HSE06 gives sinoite (Si2ON2) a theoretical E_gap of 6.68 eV.

r²SCAN gives rhombohedral Mg4Cu20CdZn15 (R-3m, no. 166) a color coordinate difference a* − b* of 19.